Computed values

formula & symmetry & system & experiment & functional & result \\
\hline
monoclinic ordered Ge$_{1.5}$Si$_{1.5}$N$_{4}$ & Pm, no. 6 & - & - & DFT-PBEsol & lattice constant a 7.813 Å; lattice constant b 2.994 Å; lattice constant c 7.844 Å; density 4.316 g/cm³; mean distance to the nearest neighbour 1.762 Å; β of the conventional cell 119.7 ° \\
orthorhombic ErV$_{4}$GeSi & Pnnm, no. 58 & - & - & DFT-PBE & lattice constant a 7.027 Å; lattice constant b 15.35 Å; lattice constant c 4.268 Å \\
tetragonal Pb$_{3}$SnTe$_{4}$ & P4/mmm, no. 123 & - & - & DFT-r2SCAN & lattice constant a 4.594 Å; lattice constant c 12.99 Å; density 7.576 g/cm³; mean distance to the nearest neighbour 3.226 Å \\
trigonal LaLuSc$_{2}$O$_{6}$ & P-3m1, no. 164 & +1% (0001) biaxial strain & - & DFT-r2SCAN & lattice constant a 3.677 Å; lattice constant c 12.19 Å; density 5.815 g/cm³; mean distance to the nearest neighbour 2.114 Å; shortest distance from Sc to its first shell of neighbours 2.018 Å; longest distance from Sc to its first shell of neighbours 2.123 Å \\
hexagonal dinickel germanide & P6$_{3}$/mmc, no. 194 & at a pressure of 4.5 GPa & Ni2Ge (B8_1, P63/mmc) at ambient pressure: a = 3.934, c = 5.056 Å & DFT-r2SCAN & lattice constant a 3.955 Å; lattice constant c 4.989 Å; density 9.336 g/cm³; mean distance to the nearest neighbour 2.354 Å; shortest distance from Ni to its first shell of neighbours 2.284 Å; longest distance from Ni to its first shell of neighbours 2.602 Å \\
orthorhombic ordered GeS$_{0.5}$Se$_{0.5}$ & Pmn2$_{1}$, no. 31 & +1.5% (010) biaxial strain & - & rev-vdW-DF2 & lattice constant a 3.842 Å; lattice constant b 21.48 Å; lattice constant c 4.429 Å; density 4.657 g/cm³; mean distance to the nearest neighbour 2.505 Å; shortest distance from Ge to its first shell of neighbours 2.438 Å \\
tetragonal TiSi$_{2}$C$_{3}$ & I-4m2, no. 119 & +1% (001) biaxial strain & - & DFT-PBE & lattice constant a 3.196 Å; lattice constant c 13.56 Å; density 3.358 g/cm³; mean distance to the nearest neighbour 1.934 Å; shortest distance from Ti to its first shell of neighbours 2.033 Å; longest distance from Ti to its first shell of neighbours 2.033 Å \\
wurtzite cadmium sulfide & - & +1.2% uniaxial deformation along [0001] & unstrained CdS (P63mc): density 4.82 g/cm³ (300 K); unstrained CdS (wurtzite, P63mc): a = 4.16, c = 6.756 Å & DFT-PBEsol & lattice constant a 4.109 Å; lattice constant c 6.792 Å; density 4.832 g/cm³; mean distance to the nearest neighbour 2.524 Å; shortest distance from S to its first shell of neighbours 2.524 Å; longest distance from S to its first shell of neighbours 2.533 Å \\
hexagonal AgBi$_{2}$ & P6/mmm, no. 191 & - & - & DFT-PBE & lattice constant a 5.556 Å; lattice constant c 3.226 Å; density 10.12 g/cm³; mean distance to the nearest neighbour 3.214 Å \\
orthorhombic SrAu$_{2}$ZrSe$_{4}$ & Imm2, no. 44 & - & - & DFT-PBE & lattice constant a 5.214 Å; lattice constant b 5.620 Å; lattice constant c 15.32 Å; density 6.574 g/cm³; mean distance to the nearest neighbour 2.653 Å \\
tetragonal ordered Cd$_{0.5}$Hg$_{0.5}$Se & P-4m2, no. 115 & - & - & DFT-PBE & lattice constant a 4.413 Å; lattice constant c 6.216 Å; density 6.460 g/cm³; mean distance to the nearest neighbour 2.693 Å; shortest distance from Se to its first shell of neighbours 2.686 Å; longest distance from Se to its first shell of neighbours 2.711 Å \\
NiSi2 & Fm-3m & at 3 GPa & NiSi2 (C1, Fm-3m) at ambient pressure: density 4.859 g/cm³ (X-ray); NiSi2 (CaF2 type, Fm-3m) at ambient pressure: a = 5.393 Å & DFT-PBE & lattice constant a 5.408 Å; density 4.823 g/cm³; mean distance to the nearest neighbour 2.342 Å; shortest distance from Si to its first shell of neighbours 2.342 Å; longest distance from Si to its first shell of neighbours 2.342 Å; change in volume -1.995 % \\
cubic Li$_{2}$Zn$_{3}$Te$_{4}$ & P-43m, no. 215 & +1.6% (111) biaxial strain & - & DFT-PBEsol & lattice constant a 6.205 Å; density 5.011 g/cm³; mean distance to the nearest neighbour 2.674 Å; shortest distance from Te to its first shell of neighbours 2.670 Å; longest distance from Te to its first shell of neighbours 2.699 Å; strain normal to the (111) plane -1.122 % \\
Ba2ZrTiO6 & Fm-3m & - & - & DFT-PBEsol & lattice constant a 8.155 Å; density 6.243 g/cm³; mean distance to the nearest neighbour 2.173 Å; shortest distance from Ti to its first shell of neighbours 1.980 Å; longest distance from Ti to its first shell of neighbours 1.980 Å \\
Co4Zr2Si5 & Ibam & - & - & DFT-PBE & lattice constant a 7.392 Å; lattice constant b 15.57 Å; lattice constant c 5.106 Å \\
trigonal ZrTiTaN$_{3}$ & P3m1, no. 156 & - & - & DFT-PBEsol & lattice constant a 3.094 Å; lattice constant c 7.601 Å; density 9.542 g/cm³; mean distance to the nearest neighbour 2.170 Å \\
La2YAl3O9 & Cmmm & +1.6% biaxial strain in the (001) plane & - & DFT-PBE & lattice constant a 5.441 Å; lattice constant b 16.31 Å; lattice constant c 3.741 Å; density 5.920 g/cm³; mean distance to the nearest neighbour 2.053 Å; shortest distance from Al to its first shell of neighbours 1.871 Å \\
NbP & I41md & -0.5% biaxial strain in the (001) plane & unstrained NbP (tetragonal, I41md): density 6.5 g/cm³ (298 K); unstrained NbP (β, NbAs type, I41md): a = 3.334, c = 11.378 Å & DFT-PBEsol & lattice constant a 3.302 Å; lattice constant c 11.36 Å; density 6.645 g/cm³; mean distance to the nearest neighbour 2.516 Å; shortest distance from P to its first shell of neighbours 2.516 Å; longest distance from P to its first shell of neighbours 2.517 Å \\
hexagonal Y$_{2}$NF$_{2}$Br & P-6m2, no. 187 & - & - & DFT (LDA) & lattice constant a 3.870 Å; lattice constant c 15.36 Å; density 5.165 g/cm³; mean distance to the nearest neighbour 2.341 Å \\
hexagonal diamond tin & - & initial structure: P63/mmc & Sn (β (white, body-centred tetragonal), I41/amd): density 7.29 g/cm³ & DFT-r2SCAN & lattice constant a 4.630 Å; lattice constant c 7.625 Å; density 5.569 g/cm³; mean distance to the nearest neighbour 2.840 Å; shortest distance from Sn to another atom 2.840 Å \\
orthorhombic PtPdSi$_{2}$ & Pmn2$_{1}$, no. 31 & - & - & DFT-PBEsol & lattice constant a 3.559 Å; lattice constant b 5.544 Å; lattice constant c 5.967 Å; density 10.09 g/cm³; mean distance to the nearest neighbour 2.423 Å; shortest distance from Pt to its first shell of neighbours 2.432 Å \\
Mo2S3Te & P3m1 & - & - & PBE+D3(BJ) & lattice constant a 3.231 Å; lattice constant c 12.46 Å; density 6.125 g/cm³; mean distance to the nearest neighbour 2.458 Å \\
Al2SeS & R3m & R3m order with 0% unlike pairs & - & PBE+D3(BJ) & lattice constant a 3.637 Å; lattice constant c 47.93 Å; density 2.994 g/cm³; mean distance to the nearest neighbour 2.382 Å \\
chalcopyrite copper indium diselenide & - & +1% (001) biaxial strain & unstrained CuInSe2 (chalcopyrite, I-42d): a = 5.773, c = 11.55 Å (300 K), density 5.89 g/cm³ & DFT-PBE & lattice constant a 5.928 Å; lattice constant c 11.66 Å; density 5.453 g/cm³; mean distance to the nearest neighbour 2.506 Å; shortest distance from Se to its first shell of neighbours 2.456 Å; longest distance from Se to its first shell of neighbours 2.657 Å \\